Q: What does TM give for a (010)-oriented surface of K2AgAuS2 (space group C2/m, No. 12) (12.6 Å thick film) (remark: doubtful: it includes the strain energy of another functional's geometry)?
A: The E_surf is 0.27 J/m2.